We ran harmonic transition-state theory on rev-vdW-DF2 on Al(CH3)3* → Al(CH3)2* + CH3* on Mo(110) precovered with 6.2 O atoms/nm² (1.12 nm² of surface per periodic cell) (remark: this method missed its lab check on clean surfaces' barriers; may be too fast, as any rise to the separated fragments isn't counted) and found that its log10 of the reaction probability per collision from the gas (300 °C, if the layer doesn't block it) is 0.0.